Calculated properties

Formula & Space group & Case & Method & Remark & Result \\
\hline
AgGaS$_2$ & #160 & - & DFT (LDA) & - & electron band mass 0.30 m_0 \\
monoclinic ZnWO$_4$ & - & -2% biaxial strain in the (010) plane & DFT (PBEsol) & - & electron band mass 1.16 m_0 \\
Cu2Ni3Sn2 & C2/m & - & OFR2 & - & average DOS within approximately ±0.2 eV of the Fermi level 0.589 states/eV per atom \\
Mo$_2$Co$_3$ & #166 & - & DFT (r2SCAN) & - & density 9.382 g cm⁻³; ⟨d$_{NN}$⟩ 2.528 Å; unit cell dimension a 4.208 Å; c-axis length 12.76 Å; mean bond length between the Mo site and its 8 nearest neighbours 2.586 Å \\
TaZn$_3$ & #139 & - & HSEsol & without LO-TO splitting & ω$_{max}$(Γ) 221 cm^-1 \\
BeGeN2 & I-42d & - & GLLB-SC & - & electron band mass 0.34 m_0 \\
NiCo$_2$CuAl$_4$ & #166 & - & DFT (r2SCAN) & - & 589 nm reflectivity 41.25 %; refractive index at 589 nm 2.382; Im(ñ) at 589 nm 2.186; refractive index at 193 nm 1.713; Im(ñ) at 193 nm 2.480 \\
Ti$_2$TaSi$_3$ & #65 & - & PET-MAD-S 1.6 (machine-learned potential) & - & lowest zone-center optical phonon frequency (negative if imaginary) -54.71 cm^-1 \\
LiAlSiGeO$_6$ & #3 & +0.5% biaxial strain in the (010) plane & hybrid DFT (HSE06) & - & longest Li–X distance (X = first-shell neighbor) 2.019 Å; strain along the (010) plane normal -0.716 % \\
MnCr4Al & F-43m & - & DFT (PBEsol) & - & average DOS within approximately ±0.2 eV of the Fermi level 0.853 states/eV per atom; DOS spin polarization near E$_F$ 30.20 %; largest on-site spin moment 1.806 μ_B \\
BiSb$_3$SeTe$_5$ & - & atomically thin sheet & DFT (PBEsol) & doubtful & hole effective mass (harmonic mean over directions) 0.510 m_0 \\
TlInB$_2$O$_6$ & #148 & -2% biaxial strain in the (11-20) plane & DFT (r2SCAN) & - & electron band mass 0.47 m_0 \\
SrAuO$_2$ & #166 & - & DFT (r2SCAN) & - & elastic-constant Debye temperature T$_D$ 177.3 K \\
Pd$_2$CuSn & #225 & at 4 GPa & hybrid DFT (HSE06) & - & average DOS within approximately ±0.2 eV of the Fermi level 0.300 states/eV per atom; mean magnitude of the group velocity on the Fermi surface 11.64 10⁵ m/s \\
MgSnF$_6$ & #123 & P4/mmm order with 33% unlike pairs & DFT (r2SCAN) & - & density 3.325 g cm⁻³; ⟨d$_{NN}$⟩ 1.958 Å \\
Sc$_3$Se$_2$S$_2$ & #12 & - & DFT (PBEsol) & - & computed VBM–CBM gap 0.00 eV \\
RuAsSe & #4 & - & PET-OMat-S (machine-learned potential) & - & formation energy per atom -0.41 eV atom⁻¹ \\
CdCN$_2$ & #166 & -2.4% biaxial strain in the (0001) plane & hybrid DFT (HSE06) & doubtful & hole effective mass (harmonic mean over directions) 0.808 m_0 \\
La$_2$AsPO$_8$ & #82 & +1% uniaxial strain along [100] & PET-OMAD-S (machine-learned potential) & doubtful: the cells may differ in a second way, such as a distortion that only some of them made, so their differences needn't come from the stated change & volume 13.2 Å^3/atom \\
ScMnGe & #62 & - & DFT (r2SCAN) & not the ground state & Poisson's ratio (Hill) 0.203; longitudinal acoustic velocity (polycrystalline average) 5.756 km s⁻¹; transverse elastic wave velocity in the polycrystal 3.513 km s⁻¹; elastic-constant Debye temperature T$_D$ 444.0 K \\
Hf$_2$TiPd$_2$Ni$_2$P$_4$ & #6 & at 8 GPa & SG4 & - & average DOS within approximately ±0.4 eV of the Fermi level 0.319 states/eV per atom \\
BeZnGe$_2$N$_4$ & #40 & - & PET-OMAD-S (machine-learned potential) & - & formation energy per atom -0.47 eV atom⁻¹ \\
WSSe & P3m1 & P3m1 order with 33% unlike pairs & r2SCAN+rVV10 & doubtful: it includes the strain energy of another functional's geometry & configurational energy relative to the ordered P3m1 structure containing 13% unlike pairs -0.169 meV atom⁻¹ \\
K$_2$MnGeF$_6$ & #148 & spins parallel & DFT (PBEsol) & - & volume 15.4 Å^3/atom \\